gaseous Fe(C8H7F3NOS)2(OtBu) (C8H7F3NOS has SMILES Cc1nc(C=C([O-])C(F)(F)F)sc1C), from the crystal with space group P-1, 2 formula units per primitive cell by rev-vdW-DF2 -> lowest harmonic frequency ω_min 11 cm⁻¹
gaseous Li2(hmds)2(C4H10O)2 (C4H10O has SMILES CCOCC), from the crystal with space group P-4n2, 2 formula units per primitive cell by rev-vdW-DF2 -> lowest harmonic frequency ω_min 19 cm⁻¹